[r2SCAN+D3(BJ)] ordered HfSSe0.75Te0.25 (P3m1): near-Fermi-level density of states (DOS, window half-width ≈ 0.4 eV) = 0.185 states/eV per atom